Crystal & Space group & System & Method & Remark & Result \\
\hline
sodium rhodium sulfide (NaRhS2) & P-3m1 & - & HSE06 & without LO-TO splitting & highest phonon wavenumber at q = 0 (without LO–TO splitting) 337 1/cm \\
copper gallium telluride (Cu3GaTe4) & I-42m & - & vdW-DF-cx & doubtful: it includes the strain energy of another functional's geometry & formation energy 0.0 eV per atom \\
FeBaS2O8 & P-3m1 & uniaxial strain ε = -1.5% along [0001] & r2SCAN0 & - & maximum local spin moment 3.675 μB \\
iron cobalt silicide (Fe3CoSi4) & R3 & +1.2% (0001) biaxial strain & GGA-PBEsol & - & magnetic moment per atom 0.3 Bohr magnetons per atom \\
FeBi2O6 & Pnnm & - & GGA-PBEsol & - & density of states N(E) averaged over approximately EF ± 0.4 eV 0.350 states/eV per atom; spin polarisation of the electronic states near the Fermi level -19.94 %; maximum local spin moment 1.770 μB \\
cesium iridium bromide (Cs2IrBr5) & P4/mmm & - & WC & doubtful: it includes the strain energy of another functional's geometry & formation energy -1.1 eV per atom \\
Al2Ti5C3 MAX phase & - & - & HSE06 & - & density of states N(E) averaged over approximately EF ± 0.2 eV 0.231 states/eV per atom \\
MgPb3Se2Te2 & Cmmm & - & r²SCAN & doubtful & average electron effective mass 0.16 m_e \\